First-principles data

Within r2SCAN+rVV10, a rhombohedral Bi₄Se₃ (0001)/monoclinic ScAl₃N₄ (010) [wurtzite (11-20)] junction is found to have a d_min (film–substrate) of 2.17 Å and an interfacial dipole of 0.55 eV.
crystalline Mo3HfC4 on amorphous ZrO2 with 7 O/nm² between them was studied in r2SCAN with HSE06 band edges (remark: a learned potential made the glass; doubtful), where its p-type Schottky barrier height equals 3.738 eV.
Within r2SCAN+rVV10 with HSE06 band edges, the CaCu5-type YCo₅ (0001)/SiO₂ (101) [I-42d] interface (remark: this method failed a lab check: a barrier's change between two metals on one substrate) is found to have an n-type Schottky barrier height of 2.32 eV and a p-type Schottky barrier height of 5.51 eV.
Within r2SCAN+rVV10, a film of Mo (110) on sinoite-type Si₂N₂O (110) is found to have a vertical distance across the interface of 1.92 Å.
a trigonal Ca(OH)₂ (0001)/hexagonal Co (0001) junction was studied in r2SCAN+rVV10 (remark: this method missed its lab check), where its bulk-crystal DC dielectric constant of the film material in the thickness direction equals 4.34 and its electronic contribution to the film material's bulk dielectric constant along the normal equals 2.49.
Cmcm CaTi2O4(001) on Fm-3m Ar(110) was studied in r2SCAN+rVV10 with HSE06 band edges (remark: this method failed a lab check: a barrier's change between two metals on one substrate), where its n-type Schottky barrier height equals 1.87 eV and its p-type Schottky barrier height equals 8.55 eV.
a cubic SiC₂N₄ (111) (distorted by relaxation)/hexagonal Co (10-10) junction was studied in r2SCAN+rVV10 (remark: this method missed its lab check), where its electronic contribution to the film material's bulk dielectric constant along the normal equals 2.49.
Within r2SCAN+rVV10, a hexagonal Yb₃Si₅ (10-10)/hexagonal BeO (10-10) junction is found to have a d_min (film–substrate) of 2.33 Å and an interfacial dipole of -0.13 eV.
a cubic Fe (100)/stannite-type Cu₂CdGeTe₄ (001) junction was studied in r2SCAN+rVV10 (remark: this method failed a lab check: work of separation), where its ideal work of separation (W_sep) equals 1.83 J m⁻².
Within r2SCAN+rVV10 with HSE06 band edges, the cubic HfW₂ (110)/tetragonal CuInS₂ (110) interface (remark: this method failed a lab check: a barrier's change between two metals on one substrate) is found to have an n-type Schottky barrier height of 0.14 eV and a p-type Schottky barrier height of 1.05 eV.
the tetragonal Ta₂B (001)/rock-salt NiO (100) interface was studied in r2SCAN+rVV10 with HSE06 band edges (remark: this method failed a lab check: a barrier's change between two metals on one substrate), where its n-type Schottky barrier height equals 1.96 eV and its p-type Schottky barrier height equals 2.66 eV.
Within r2SCAN with HSE06 band edges, the Hf₂Ni–N-terminated diamond (100) interface (remark: this method failed its lab check) is found to have an n-type Schottky barrier height of 3.17 eV and a p-type Schottky barrier height of 2.13 eV.
cubic SrSe (100)/antifluorite Na₂Te (111) was studied in r2SCAN+rVV10 with HSE06 band edges, where its hole barrier from SrSe into Na₂Te equals -0.24 eV and its electron barrier from Na₂Te into SrSe equals -0.02 eV.
the Ir₂Si–Si (100) interface, with N segregated at the interface was studied in r2SCAN with HSE06 band edges (remark: this method failed its lab check), where its n-type Schottky barrier height equals 0.79 eV and its p-type Schottky barrier height equals 0.33 eV.
cubic ZrO₂ (111)/chalcopyrite-type ZnSnSb₂ (101) was studied in r2SCAN+rVV10 with HSE06 band edges, where its hole barrier from ZrO₂ into ZnSnSb₂ equals -4.21 eV and its electron barrier from ZnSnSb₂ into ZrO₂ equals 0.42 eV.
Within r2SCAN+rVV10, a pyrite-type PdAs₂ (110)/cubic CaO (100) junction (remark: this method failed a lab check: work of separation) is found to have an ideal work of separation (W_sep) of 0.60 J m⁻².
Within r2SCAN+rVV10, a hexagonal TaB₂ (10-12)/rhombohedral InGaZnO₄ (11-20) junction is found to have a d_min (film–substrate) of 1.92 Å and an interfacial dipole of -0.31 eV.
Tl(0001) on ZrO2(−111) (baddeleyite structure) was studied in r2SCAN+rVV10 with HSE06 band edges, where its n-type Schottky barrier height equals 1.07 eV.
Within r2SCAN+rVV10, a cubic C (110)/hexagonal CaIn₂P₂ (0001) junction is found to have a d_min (film–substrate) of 2.28 Å.
Within r2SCAN with HSE06 band edges, the Pb–AlSb (001) interface (remark: this method failed a lab check: a barrier's change between two contacts on one III–V crystal; this method failed a lab check: a barrier's change between two nitrides or other such compounds on Si or Ge) is found to have an n-type Schottky barrier height of 1.19 eV and a p-type Schottky barrier height of 0.38 eV.
the cubic RuAl (110)/cubic CdS (110) interface was studied in r2SCAN+rVV10 with HSE06 band edges (remark: this method failed a lab check: a barrier's change between two metals on one substrate), where its n-type Schottky barrier height equals -0.04 eV and its p-type Schottky barrier height equals 2.15 eV.
the Sc₃Si₅–diamond (111) interface was studied in r2SCAN with HSE06 band edges (remark: this method failed its lab check), where its n-type Schottky barrier height equals 4.25 eV and its p-type Schottky barrier height equals 1.05 eV.
a rhombohedral HgIn (01-12)/quartz-type AlAsO₄ (01-12) junction was studied in r2SCAN+rVV10, where its d_min (film–substrate) equals 2.17 Å and its interfacial dipole equals -2.10 eV.
a pyrite-type PdAs₂ (100)/hexagonal AlN (10-10) junction was studied in r2SCAN+rVV10, where its d_min (film–substrate) equals 1.93 Å and its interfacial dipole equals 1.08 eV.